{"compound": "an N dangling bond (backed by two Ga and one Al) with S in place of the N near the interface of Al2O3 on Al0.25Ga0.75N(0001)", "system": "1.3 Å into the Al0.25Ga0.75N from interface 2, the N face, (000-1), of Al0.25Ga0.75N against Al2O3", "method": "HSE06 hybrid DFT", "remark": "one site in one model; not checked against measurements", "passivation reaction energy (negative if exothermic) exchanging atoms with orthorhombic S8 and N2 molecules (Fermi level at mid-gap of Al0.25Ga0.75N) [eV]": -1.58}
{"compound": "N dangling bond (backed by two Si) with S in place of the N near the interface of nitrided SiO2 on Si(001)", "system": "2.0 Å deep in a-SiO2, measured from interface 2", "method": "HISS", "remark": "one site in one model; not checked against measurements", "passivation reaction energy (negative if exothermic) exchanging atoms with orthorhombic S8 and N2 molecules (Fermi level at mid-gap of Si) [eV]": -0.87}